DFT results

Ti3O5 (Cmcm); r2SCAN; net spin moment 0.25 μ_B/atom